DFT results

When Ir4 La5 Sn10 (P4/mbm, No. 127) is calculated with r2SCAN meta-GGA, the states at the Fermi level is 0.46 per eV per atom. When Sr8Bi5Te (I-4) is calculated with r2SCAN+rVV10, the states at the Fermi level is 0.51 per eV per atom. When Hf2 Mg1 Rh4 Zr1 (R3̄m, No. 166) is calculated with r2SCAN meta-GGA, the states at the Fermi level is 0.76 per eV per atom. We ran r2SCAN meta-GGA on Sr2CuAu3As4 (P-4m2) and found that its states at the Fermi level is 0.33 per eV per atom. When La4 Zn1 (I4/mmm, No. 139) is calculated with r2SCAN meta-GGA, the states at the Fermi level is 0.88 per eV per atom. When Co1 Cr3 Ir4 (I4/mmm, No. 139) is calculated with r2SCAN meta-GGA, the states at the Fermi level is 0.72 per eV per atom. When Dy2 Sb5 (P2₁/m, No. 11) is calculated with r2SCAN+rVV10, the states at the Fermi level is 0.22 per eV per atom. When Cr1 Ni14 Pt1 (P4/mmm, No. 123) is calculated with r2SCAN meta-GGA, the states at the Fermi level is 1.19 per eV per atom.